gaseous SI, name: sulfur monoiodide
functional: G0W0@ωB97X-D3(BJ)//ωB97X-D3(BJ)
remark: not checked against measurements
binding energy of occupied level 7 (counted from the highest, with levels of like energy grouped): 12.8 eV
binding energy of occupied level 8 (counted from the highest, with levels of like energy grouped): 13.2 eV
binding energy of occupied level 9 (counted from the highest, with levels of like energy grouped): 19.6 eV
binding energy of occupied level 10 (counted from the highest, with levels of like energy grouped): 20.4 eV
binding energy of occupied level 11 (counted from the highest, with levels of like energy grouped): 23.9 eV

niobium arsenide (NbAs) in I4₁md, freestanding 1.13-nm-thick (112)-oriented thin film, non-symmetric slab, 10 layers of atoms, niobium-terminated upper face decorated with ordered hydrogen adatoms at an areal density of 3.2 nm⁻²
functional: PBEsol on rescaled r2SCAN geometries
remark: this method missed its lab check on elements' work functions
work function (mean of the top and bottom faces): 4.26 eV

borosilicate glass with an atomic ratio B:Si = 4:15 (modeled as Si₃₀B₈O₇₂), reaction B-O + HCl → B-Cl + H-O of one molecule with one B-O bond, for one 1.37 Å bond taken as typical, with O (linking 1 B and 1 Si at 131°) displaced from the attacked B (3-fold coordinated by O)
functional: r2SCAN+rVV10
remark: the glass is a bond-switching model
zero-point correction to the energy of the molecule beside the bond before it reacts (relative to the free gas and the empty glass): 0.06 eV
zero-point correction to the reaction energy (from the free gas and the empty glass): 0.13 eV

bare tetragonal SrTiO3(001), SrO-ended, ordered monolayer of the amine C6H7N (R-NH2 → RNH2*, R = phenyl), molecular coverage 4.95 nm⁻², 3 per periodic cell
functional: optB88-vdW on rev-vdW-DF2 geometries
remark: not checked against measurements; protons moved, so the layer isn't quite the equation's product
reaction energy per molecule (from the uncoated surface and the gas, negative if favourable): -1.21 eV

single Rh adatom at a close-packed step on the V(110) surface
functional: transition-state theory on r2SCAN+rVV10 with PBEsol's prefactor
remark: this method missed its lab check on barriers; the adatom is metastable, as it's lower once it enters or rearranges the surface; the program warned about an electronic state
rate per path of hopping on the terrace (25 °C): 410000 s⁻¹
rate per path of hopping on the terrace (100 °C): 8.7e+06 s⁻¹
rate per path of hopping on the terrace (250 °C): 2.9e+08 s⁻¹
rate per path of hopping on the terrace (400 °C): 2e+09 s⁻¹

a-Si₃N₄ surface at coverages of 4.3 nm⁻² for NH₂ and 4.3 nm⁻² for NH, etch step (*N)3SiF + HF(g) + H2O(g) → (*N)2SiF2 + *NH + H2O(g) (HF breaking the Si-N back bond, with H2O as the proton's relay), Si site with initial bond lengths Si-F 1.61 Å and Si-N 1.74, 1.74, 1.75 Å, breaking the 1.74 Å bond, 1.16 nm² cell
functional: transition-state theory on HSE06-D3(BJ)//r2SCAN+rVV10 with a ωB97M-V cluster correction
remark: r2SCAN+rVV10 missed its lab check on barriers; a higher saddle may lie on the way; a lower path may exist; its edge-sharing tetrahedra may be unusually reactive; one patch of a glass that a learned potential made; one site of one small amorphous model; the surface is metastable, as it has a lower form
log10 of the rate constant of crossing the barrier in s⁻¹ (from the adsorbed state, 25 °C): -24.7
log10 of the rate constant of crossing the barrier in s⁻¹ (from the adsorbed state, 250 °C): -8.2
log10 of the rate constant of crossing the barrier in s⁻¹ (from the adsorbed state, 600 °C): 0.6

hydroxylated monoclinic HfO2(-111), with 2.3 terminal OH and 2.3 bridging OH per nm², C atom (in C9H24HfN3O3; bonded to 3 H and N; one of 3 alike) of the adsorbed product of the step O-Hf(NEtMe)3* + O3 → O-Hf(NEtMe)2(NMeCHMe-OOOH)* (earlier: Hf(NEtMe)4 binds at O-H and loses NEtMe as HNEtMe), coverage 0.76 per nm²
functional: r2SCAN ΔSCF on r2SCAN+rVV10 geometries
remark: not checked against measurements; the product may have lower forms
core-level C 1s binding-energy shift (relative to C bonded to 3 H and N in gaseous Hf(NEtMe)4, a mean over 4 such atoms): 0.01 eV
initial-state part of the C 1s shift (relative to C bonded to 3 H and N in gaseous Hf(NEtMe)4, a mean over 4 such atoms): 0.76 eV
final-state (screening) part of the C 1s shift (relative to C bonded to 3 H and N in gaseous Hf(NEtMe)4, a mean over 4 such atoms): -0.75 eV

reaction IrCp(CO)2* → IrCp(CO)* + CO* on Ir(111) precovered with 5.0 O per nm², slab area 1.61 × 10⁻¹⁴ cm² per cell
functional: rev-vdW-DF2
remark: this method missed its lab check on clean surfaces' barriers
energy of the transition state relative to the gas-phase reactant: -2.31 eV

α-quartz SiO₂(10-10) with a vicinal OH density of 7.6 per nm², band of the Si-O stretch of OH bonded to Si (the lower in wavenumber of 2 such; 3 modes per cell) at the reacting site before the step O-H* + HfCl4 → O-HfCl3* + HCl, computational cell 1.3 nm² in area
functional: GGA-PBEsol
remark: not checked against measurements; rough, from few k-points
infrared intensity (per cell, summed over both in-plane directions): 1000 km/mol

Ni(EtCp)2 adsorbed on Al/Ni-terminated NiAl(110) precovered with 11.0 H per nm², slab area 1.64 × 10⁻¹⁴ cm² per cell
functional: optB88-vdW//rev-vdW-DF2
remark: the same calculation in rev-vdW-DF2 missed its lab check on clean surfaces
adsorption energy (negative if bound): -1.06 eV
change in adsorption energy from the clean surface (positive if weaker): 0.08 eV

gaseous SnH3(OiPr), name: trihydrido(isopropoxo)tin
functional: G0W0@ωB97X-D3(BJ)//ωB97X-D3(BJ)
remark: not checked against measurements
binding energy of occupied level 8 (counted from the highest, with levels of like energy grouped): 14.7 eV
binding energy of occupied level 9 (counted from the highest, with levels of like energy grouped): 15.3 eV
binding energy of occupied level 10 (counted from the highest, with levels of like energy grouped): 15.8 eV
binding energy of occupied level 11 (counted from the highest, with levels of like energy grouped): 17.5 eV
binding energy of occupied level 12 (counted from the highest, with levels of like energy grouped): 19.2 eV
binding energy of occupied level 13 (counted from the highest, with levels of like energy grouped): 22.4 eV

diamond-cubic germanium, Fᵢ-B(Ge) complex, at the measured lattice, charge 0, Cs symmetry, local vibrational mode: the highest of 4, mainly a stretch of F-B
functional: r²SCAN
isotope shift of the harmonic wavenumber (¹⁰B in place of ¹¹B at the defect's B): 23.2 cm-1

slab model of the orthorhombic Pca21 Hf₀.₅Zr₀.₅O₂ (011) surface (free-standing, 8 cation layers), polar c axis, alternating Hf and Zr planes, under -3% biaxial strain, clean surfaces
functional: r2SCAN+rVV10
remark: not checked against measurements
in-plane stress along the cell's 5.09 Å edge (of the equally strained bulk crystal, positive if tensile): -13.63 GPa
in-plane stress perpendicular to the cell's 5.09 Å edge (of the equally strained bulk crystal, positive if tensile): -11.32 GPa
in-plane shear stress magnitude along the cell's 5.09 Å edge (of the equally strained bulk crystal): 0.10 GPa

Rh(100) + 13.9 F/nm² (adsorbed on the bare surface), periodic surface cell, 1.15 nm² in area
functional: r2SCAN+rVV10
remark: its electronic state is in doubt
mean Bader charge before the modification (surface Rh bonded to 2 F of the added atoms): -0.04 e
mean Bader charge after the modification (surface Rh bonded to 2 F of the added atoms): 0.54 e
mean length of the intact back bonds to Rh before the modification (surface Rh bonded to 2 F of the added atoms): 2.650 Å
mean length of the intact back bonds to Rh after the modification (surface Rh bonded to 2 F of the added atoms): 2.671 Å

GaAlAs2 (P-4m2) with C on 12.5% of the Al sites (1.4×10²¹ cm⁻³), ordered alloy, periodic array of neutral dopants, at the undoped r2SCAN lattice, no spin-orbit coupling
functional: LAK on r2SCAN geometries
remark: not checked against measurements
energy of the conduction valley at Γ relative to the band edge (undoped host): 0.142 eV
energy of the conduction valley at 0.94 of the way from Γ to M relative to the band edge (undoped host): 0.247 eV
change on doping in the energy of the conduction valley at 0.94 of the way from Γ to M relative to the band edge: 0.056 eV

Si(111) whose top-layer Si atoms each carry one Cl, etch step Br2(g) → 2 Br (near the surface, with no covalent bond to it), with none of the surface's bonds parted (the first reaction of Br2 near the Si-Si back bond of (*Si)3SiCl), periodic surface cell, 1.15 nm² in area
functional: HSE06-D3(BJ)//r2SCAN+rVV10
remark: not checked against measurements; the path was followed in a higher electronic state
reaction energy (from the separated reactants to the product): 1.92 eV

clean Ni(111), ordered monolayer of the amine C18H39N (R-NH2 → RNH2*, R = octadecyl), molecular coverage 5.5 nm⁻², 2 per periodic cell
functional: rev-vdW-DF2
remark: this kind of calculation missed its lab check; such changes were mostly too negative
change in work function on coating: -3.41 eV

(111) surface of TiN with a full NH overlayer where the next nitrogen layer would lie, B atom (in BCl2; bonded to 2 Cl, and to N of the surface) of the adsorbed product of the step N-H* + BCl3 → N-BCl2* + HCl, at a coverage of 1.08/nm²
functional: RPBE ΔSCF on r2SCAN+rVV10 geometries
remark: not checked against measurements; an idealized termination; the product may have lower forms
core-level B 1s binding-energy shift (relative to B bonded to 3 Cl in gaseous BCl3, after adding the adsorbate-free surface's work function): -6.06 eV

near-interface hydrogen interstitial in a-HfO₂/ML-WS₂, depth 0.4 Å in 1L-WS₂ (from interface 2), 1 O neighbours at q = +1, 1 Hf neighbours at q = -1
functional: HSE06+D3(BJ)
remark: one site in one model; a metastable level; this method missed its lab check
transition level above valence band of monolayer WS2 (0/-1): 1.25 eV
transition level below conduction band of monolayer WS2 (0/-1): 0.82 eV
transition level above valence band of amorphous HfO2 (0/-1): 2.59 eV
transition level below conduction band of amorphous HfO2 (0/-1): 2.96 eV

bare Mo(110), O atom (bonded to C, and to 3 Mo of the surface) of intact adsorbed 2,2,6,6-tetramethyl-3,5-heptanedione (enol), coverage 0.65 per nm²
functional: RPBE ΔSCF on r2SCAN+rVV10 geometries
remark: not checked against measurements
core-level O 1s binding-energy shift (relative to O bonded to C in gaseous Hthd, after adding the adsorbate-free surface's work function): -0.86 eV

ordered GeSe₀.₇₅S₀.₂₅ in P-1, Bi(S) defect, ordered phase of the alloy
functional: r2SCAN+rVV10 with HSE06 band edges
remark: spin-orbit coupling matters here, and is left out; a charge may not be stable; this method missed its lab check
transition level above valence band (+1/0): 0.31 eV
transition level below conduction band (+1/0): 1.15 eV
transition level above valence band (0/-1): 0.31 eV
transition level below conduction band (0/-1): 1.14 eV

sandwich of non-crystalline Al₂O₃ between molybdenum (110) slabs enriched in oxygen by 6.2 atoms per nm², Al atom (bonded to 5 O at 1.81 to 1.94 Å; bonded to the added O; 2.6 Å into the amorphous Al2O3 from the electrode's outer plane) at interstitial O (1.1 Å outside the electrode's outer plane) in a stack
functional: PBEsol ΔSCF on r2SCAN geometries
remark: atoms' shifts narrowly missed their lab check; one small model of the interface; the stack has a lower, rebuilt form; the shift's zero is unsure by a few tenths of an eV; the frozen core made Al's shifts 12% off in test molecules
core-level Al 2p binding-energy shift (relative to the mean line 3 to 5.5 Å from the metal in the amorphous Al2O3 without the defect): -0.23 eV
initial-state part of the Al 2p shift (relative to the mean line 3 to 5.5 Å from the metal in the amorphous Al2O3 without the defect): 0.22 eV
final-state (screening) part of the Al 2p shift (relative to the mean line 3 to 5.5 Å from the metal in the amorphous Al2O3 without the defect): -0.45 eV

AlN(10-10) surface terminated by one NH₂ per top-layer Al and one H per top-layer N, reaction N-AlMe2* + NH2 → N-AlMe(NH2)* + Me (ligand's substitution by a radical; following N-H* + AlMe3 → N-AlMe2* + CH4; the grafted Al is bonded to one N and one NH2 of the surface), slab model with a 0.93 nm² lateral cell
functional: r2SCAN+rVV10
remark: not checked against measurements
adsorption energy before reaction (negative if bound): -0.37 eV
reaction energy (from the separated reactants to the separated products): -1.29 eV
reaction energy (from the separated reactants to the adsorbed products, before desorption): -1.49 eV
desorption energy of the gaseous product: 0.21 eV

aqueous cleavage of the Si-H bond of SiF₃-H by OH⁻ with N(CH₃)₄⁺, 1 M pre-complexed etchant, +3 explicit H2O, associative route
functional: ωB97M-V/C-PCM//B3LYP-D4
remark: this method missed its lab check; another path, with a much lower barrier, may be taken instead
Gibbs energy barrier at 25 °C (largest rise from the reactants or any minimum reached first): 110.2 kJ/mol
log10 of the Eyring rate per bond in s⁻¹ (25 °C, 1 mol/L of preassociated etchant): -6.5

a-InZnO (In:Zn = 5:1), O atom (bonded to 3 In and 1 Zn; 3.99 Å from the defect) at an O vacancy holding one H (charge -1; as H on metal; the missing O was bonded to 4 In; nearest metals In at 1.7 Å, In at 2.4 Å, In at 2.4 Å, In at 2.8 Å and Zn at 3.4 Å)
functional: LAK on r2SCAN geometries
remark: such values missed their lab check; a learned potential made the glass; metals trap two of the electrons, and in HSE06 such forms are almost never as stable as charge +1
quadrupole coupling C_Q of ¹⁷O: 1.70 MHz

clean NiSi(010) surface (indexed in Pnma with b as the shortest axis), surface Si atom (bonded to 6 Ni and Si, and to Hf of the adsorbate; 1.4 Å below the adsorbate-free surface's top heavy atom) beside intact adsorbed HfI4, at a coverage of 0.89/nm²
functional: RPBE ΔSCF on r2SCAN+rVV10 geometries
remark: its lab check passed, but had no case like this; the thin slab distorts; the surface is metastable, as it has a lower form; partly dissociated, with a bond stretched by over 18%; at best metastable, as a reacted form is lower
core-level Si 2p3/2 binding energy (from the Fermi level, calibrated to one measured line): 99.67 eV
core-level Si 2p3/2 binding-energy shift (relative to the substrate's own line): -0.01 eV

reaction chd* → cyclo[CH2CHCHCHCHCH]* + H* on Ru(0001) precovered with 2.5 acac per nm², 1.59 nm² cell, acac: acetylacetonate, chd: 1,3-cyclohexadiene
functional: r2SCAN+rVV10//rev-vdW-DF2
remark: the same calculation in rev-vdW-DF2 missed its lab check on clean surfaces' barriers; any barrier to entering the layer is left out
energy of the transition state relative to the gas-phase reactant: -1.55 eV

atomic Ni adsorbed on Ni-terminated δ-Ni2Si(100) (axes b < a < c) precovered with 8.6 SiCl per nm², slab area 1.05 × 10⁻¹⁴ cm² per cell
functional: rev-vdW-DF2
remark: the layer rearranges into a lower form than its reference
shortest bond from adsorbate Ni to surface Si: 2.26 Å
shortest bond from adsorbate Ni to surface Ni: 2.51 Å

Al₇BN₈ in Cm, Au(Al) defect, ordered alloy, Wyckoff position 4b, coordinated by 4 N at an average distance of 1.90 Å
functional: r²SCAN
remark: the spin is unsure
unpaired electrons (charge +2): 0.0
unpaired electrons (charge +1): 1
unpaired electrons (charge 0): 0.0
unpaired electrons (charge -1): 1
unpaired electrons (charge -2): 0.0
local moment on the Au atom (charge +1, in its PAW sphere): 0.19 μB

attack of aqueous F⁻, accompanied by NH₄⁺, on SiGe (modeled by the SiH₂(GeH₃)-GeH₃ cluster) with rupture of the Si–Ge bond, 1 M pre-complexed etchant, +3 explicit H2O, associative route
functional: LC-ωPBE-D3(BJ)/SMD//B3LYP-D4
remark: this method missed its lab check; no saddle was found, so a constrained structure stands in for it
Gibbs energy of the third transition state relative to the separated reactants (Si-O forms, 25 °C): 97.1 kJ/mol

polar o-ZrO₂ co-doped on the cation sublattice with Ge (3.12%) and Ti (3.12%), unstressed, a single quasi-random Zr₃₀GeTiO₆₄ supercell, uniform P reversal in which polar and spacer layers trade places
functional: DFT-LDA
remark: not checked against measurements
switching barrier: 25.4 meV per formula unit
energy of the reversed state relative to the start, with the dopants left in place: -1.0 meV per formula unit
spontaneous polarization (half the charge switched along c): 52.1 μC/cm²

In₂O₃ with an amorphous structure, O atom (neighbours In at 2.06 Å (which has 5 O), In at 2.07 Å (5 O), In at 2.07 Å (6 O); 2.51 Å from the defect) at an O vacancy (charge 0; the missing O was bonded to 4 In; nearest metals In at 1.9 Å, In at 2.0 Å, In at 2.4 Å, In at 2.5 Å and In at 3.6 Å), convolved with a 1 eV broadening function, energies calibrated on the observed peak of ZnO
functional: r2SCAN with half a core hole
remark: such values missed their lab check; a learned potential made the glass; it may ionize in a larger cell
onset of the O K-edge absorption (where the cross-section reaches 0.25 Mb): 531.10 eV
centroid of the O K-edge absorption (over 528 to 548 eV): 538.38 eV
peak energy of the O K-edge absorption (1st of 2 peaks): 532.7 eV
peak energy of the O K-edge absorption (2nd of 2 peaks): 539.7 eV